Task: estimate the r²SCAN result for PtHfSSe3 (space group #6) (remark: doubtful).
Answer: electron effective mass m* 0.33 m_0

Task: estimate the r2SCAN+rVV10 result for Ag2BaSiSTe3 (space group #8).
Answer: electron effective mass m* 0.46 m_0

Q: What does WC give for LuLiSi2O6 (space group #148)?
A: The electron effective mass m* is 0.56 m_0.

Task: estimate the GGA-PBEsol result for MgTiF6 (space group Fm-3m) (remark: doubtful).
Answer: electron effective mass m* 5.79 m_0

Task: estimate the r2SCAN+D3(BJ)-ATM result for Zn7SeS5Te (space group #8).
Answer: electron effective mass m* 0.17 m_0

Q: What does GGA-PBEsol give for NaKSb2O4 (space group #5)?
A: The electron effective mass m* is 0.70 m_0.

Task: estimate the GGA-PBEsol result for CsLiMgS2 (space group I-4m2).
Answer: electron effective mass m* 0.46 m_0

Q: What does rev-vdW-DF2 give for Na2HgSnS4 (space group I-4)?
A: The electron effective mass m* is 0.26 m_0.

Task: estimate the r²SCAN result for tin zinc oxide (Sn3ZnO4) (space group #6).
Answer: electron effective mass m* 0.50 m_0

Task: estimate the r2SCAN+D3(BJ) result for ZrSe2I2 (space group #12).
Answer: electron effective mass m* 1.04 m_0

Task: estimate the r²SCAN result for SnAg2S2Te (space group #44).
Answer: electron effective mass m* 0.09 m_0

Task: estimate the DFT-LDA result for Cd2Pb4Se3S3 (space group #5) (remark: doubtful: the gap is so narrow that the bands may be inverted).
Answer: electron effective mass m* 0.17 m_0